Simulation summary

Q: What does DFT (PBEsol) give for Au2InCuSb2 (R3m)?
A: The electronic DOS in a window of about ±0.2 eV centered on the Fermi energy is 0.431 states/eV per atom.

Q: What does DFT (PBEsol) give for Be2SeTe (I-42d)?
A: The static relative permittivity is 8.3.